At the DD-PBE0 on HSE06 geometries level, a vanadium substitutional on Si complexed with C on the Si site in 4H-silicon carbide (4H polytype, charge -1, spin 1, on the quasi-cubic site of Si and the quasi-cubic site of Si, about C1 symmetry, nucleus: Si with 4 C at 1.83 to 1.90 Å, 3.13 Å from the atom with the most spin) (remark: the isotropic part lacks core polarization) shows an A_iso(²⁹Si) of -21.4 MHz and an anisotropic HF interaction constant b for ²⁹Si (defined by A∥ = a + 2b) of -0.91 MHz.
At the DD-PBE0 on HSE06 geometries level, Bi on Si's site next to S on Si's site in diamond cubic Si (Fd-3m) (charge 0, spin 1/2, about Cs symmetry, nucleus: Si with 4 Si at 2.36 to 2.37 Å, 5.85 Å from the atom with the most spin, mean of 2 alike) (remark: probably depends on the cell's size; the isotropic part lacks core polarization) shows an A_iso(²⁹Si) of -21.1 MHz and an anisotropic HF interaction constant b for ²⁹Si (defined by A∥ = a + 2b) of -0.53 MHz.